Calculated properties

[LDA] NiFe2Hf3 in P4/mmm, No. 123, V_Hf× (next to 8 Fe), periodic cell with 24 atoms: electronic density of states near the Fermi level (within about 0.4 eV) = 0.784 states/eV per atom
[PBEsol] Ga6Au3Sr2 in P31m, No. 157, Ga_i×, periodic cell with 33 atoms: electronic density of states near the Fermi level (within about 0.4 eV) = 0.398 states/eV per atom
[vdW-DF3-opt2] NbTi5CN5 in P3m1, No. 156, C_N× (site 1 of 5), periodic cell with 48 atoms (remark: doubtful: the k-mesh, or the interpolation on it, may be too coarse): electronic density of states near the Fermi level (within about 0.4 eV) = 0.371 states/eV per atom
[HSE06+D3(BJ)] Mo2WTaSe8 in Imm2, No. 44, vanadium-for-Mo substitution, 1 in every 4 substituted (remark: doubtful: the cells may differ in a second way, such as a distortion that only some of them made, so their differences needn't come from the stated change): electronic density of states near the Fermi level (within about 0.4 eV) = 0.275 states/eV per atom
[HSE06] In6Ag4Au5 in Cm, No. 8, Pb_Ag (site 3 of 4), 1 in every 12 substituted: electronic density of states near the Fermi level (within about 0.4 eV) = 0.312 states/eV per atom
[OFR2] ZrSc3 in C2/m, No. 12, V_Zr×, periodic cell with 32 atoms: electronic density of states near the Fermi level (within about 0.4 eV) = 1.578 states/eV per atom
[HSE06] Nb9Ta2 in C2/m, No. 12, V_Nb× (site 4 of 5), periodic cell with 33 atoms: electronic density of states near the Fermi level (within about 0.4 eV) = 1.131 states/eV per atom
[r2SCAN] Au2Y in I4/mmm, No. 139: electronic density of states near the Fermi level (within about 0.4 eV) = 0.355 states/eV per atom